Simulation summary

compound, symmetry, case, method, remark, result, experiment
In4Se3S, P3m1, "neutral In vacancy (site 2 of 4), 32-atom cell", vdW-DF-cx, "doubtful: the moment doesn't fit the electron count, so bands are partly filled on this k-mesh", total spin moment ms of the cell 0.524 Bohr magnetons; largest local spin magnetic moment μ_spin 0.051 Bohr magnetons, -
InAgAu, "F-43m, cubic", -, PET-OMat-S (machine-learned potential), -, heat of formation -0.10 eV atom⁻¹, -
K2S3, "Cmc21, orthorhombic", "(100) face, d_slab = 7.3 Å", GGA-PBE, -, mean nearest-neighbor separation 2.512 Å; z_max − z_min of the slab's atomic positions 6.697 Å; smallest interatomic separation 2.084 Å, -
In2Al5AsP6, Cm, -, GGA-PBEsol, doubtful, effective mass of electrons 0.33 m₀, -
Co2NiS4, "I41/amd, tetragonal", "neutral point defect Co_Ni, 28-atom cell, chemical potentials of the pure elements", MS2, doubtful: it includes the strain energy of another functional's geometry, defect formation energy 0.29 eV, -
NaIn2, P6/mmm, -, r²SCAN, -, density of states within about 0.2 eV of the Fermi energy 0.417 states/eV per atom; avg. Fermi velocity vF 9.176 10⁵ m/s, -
Ti2SrBaO6, "Fm-3m, cubic", -, GGA-PBE, -, average ε∞ 6.503; directionally averaged long-wavelength refractive index 2.550; extraordinary minus ordinary refractive index 0.000, "Ba0.5Sr0.5TiO3 (alloy, Pm-3m): electronic permittivity = 5.37 (298 K, square of refractive index, film deposited at 0% OMR, refractive index squared); Ba0.5Sr0.5TiO3 (alloy, perovskite, Pm-3m): refractive index = 2.19 (film, at 850 nm, average over 800-900 nm, Swanepoel envelope)"
half-Heusler ScNiSb, F-43m, "neutral Sc vacancy, 24-atom cell, from the pure elements", SevenNet-l3i5 (machine-learned potential), -, defect formation energy 3.70 eV, -
anti-Ruddlesden–Popper Ca4As2O, I4/mmm, "(100) surface, 6.7 Å film", r2SCAN+rVV10, -, surface energy γ 1.21 J m-2, -
V, Im-3m, "(311) surface, 5.0 Å film", GGA-PBEsol, -, density of states within about 0.2 eV of the Fermi energy 1.769 states/eV per atom, -
AlGaIn2O6, "P-6m2, hexagonal", "neutral point defect Al_In, 30-atom supercell", GGA-PBEsol, -, average outward displacement of the defect's nearest neighbors -0.189 Å; largest displacement of a host atom 0.191 Å, -
CuPt-ordered GaP0.5As0.5, -, "neutral point defect V_P, 28-atom cell, chemical potentials of the pure elements", GGA-PBEsol, -, defect formation energy 3.48 eV, -
Ga2SeS, -, sheet, GGA-PBE, doubtful, electron affinity 3.93 eV, -
C, "R-3m, rhombohedral", "atomically thin sheet, 3-layer stack", LDA, -, cleaving energy 0.18 J m-2, -
α-Ga2O3, "R-3c, rhombohedral", "(0001) face, d_slab = 4.5 Å", HSE06@PBE, -, ionization potential 7.45 eV, -
SnZnO3, "C2/m, monoclinic", "(001) face, d_slab = 22.6 Å", GGA-PBEsol, -, mean nearest-neighbor separation 1.972 Å; z_max − z_min of the slab's atomic positions 21.92 Å; smallest interatomic separation 1.872 Å, -
ordered HfS1.75Se0.25, "P3m1, trigonal", "point defect As_S (site 2 of 3), site fraction 1/21", PET-OMat-S+D3(BJ) (machine-learned potential), -, substitution energy 2.82 eV, -
FeNaO2, "R-3m, rhombohedral", "(11-20) face, d_slab = 8.6 Å", r²SCAN, doubtful: it includes the strain energy of another functional's geometry, surface energy γ 1.12 J m-2, -
ScBC, "P63/mmc, hexagonal", "neutral point defect V_B, 24-atom supercell", LDA, -, density of states within about 0.4 eV of the Fermi energy 0.232 states/eV per atom, -
W5Ge4Si6, P1, "As substituting for Ge (site 4 of 4), 1 in 8", GGA-PBEsol, -, density of states within about 0.4 eV of the Fermi energy 0.203 states/eV per atom, -
NbTaLi2O6, "R3, rhombohedral", "neutral point defect V_Li (site 2 of 2), 40-atom cell, chemical potentials of the pure elements", GGA-PBE, doubtful: it includes the strain energy of another functional's geometry, defect formation energy 5.14 eV, -
zinc-blende Sn0.5Ge0.5, -, "(110) face, 8.6 Å layer with hydrogen surface passivation", GGA-PBE, -, ionization potential 4.55 eV, -
Cu2SrO3, "Pmmn, orthorhombic", "point defect Lu_Sr, site fraction 1/8", GGA-PBE, -, cell parameter a 3.997 Å; unit-cell edge length b 11.51 Å; cell length c 3.516 Å; average bond length at the dopant site (8 nearest neighbors) 2.424 Å; ΔV/V (per-atom volumes) -1.748 %, -
wurtzite AlN, -, "(10-10) face, d_slab = 5.4 Å", GGA-PBEsol, -, mean nearest-neighbor separation 1.801 Å; z_max − z_min of the slab's atomic positions 3.531 Å; smallest interatomic separation 1.779 Å, -
SnO2, P3221, "(0001) surface, 8.3 Å film", GGA-PBEsol, -, electron affinity 5.63 eV, SnO2 (P42/mnm): electron affinity = 4.8 eV
ordered W0.5Mo0.5B2, "R3m, rhombohedral", "(11-20) face, d_slab = 6.0 Å", GGA-PBE, -, WF 4.94 eV, -
Ga2In2S3Se, "P3m1, trigonal", "neutral point defect V_Ga (site 2 of 2), 32-atom supercell", PBE+D3(BJ), "doubtful: the moment doesn't fit the electron count, so bands are partly filled on this k-mesh", total spin moment ms of the cell 0.560 Bohr magnetons; largest local spin magnetic moment μ_spin 0.047 Bohr magnetons, -
Pt2Mo-type Ni2V, "Immm, orthorhombic", "(001) face, d_slab = 11.3 Å", GGA-PBEsol, -, mean nearest-neighbor separation 2.479 Å; z_max − z_min of the slab's atomic positions 9.924 Å; smallest interatomic separation 2.476 Å, -
Al3Sc4N7, C2/m, -, PET-OMAD-S (machine-learned potential), -, B0 219 GPa, -
Sn3TiS8, "R-3m, rhombohedral", -, GGA-PBE, -, stiffness matrix element C13 20.38 GPa; stiffness matrix element C33 84.44 GPa; stiffness matrix element C44 23.68 GPa, -
ordered K0.25Na0.75, "Fm-3m, cubic", -, GGA-PBE, -, volume 44.5 Å^3/atom, -
Hg3AsSe3SI, P63mc, "sheet, 1 layer", r2SCAN+D3(BJ), doubtful, ionization potential 5.97 eV, -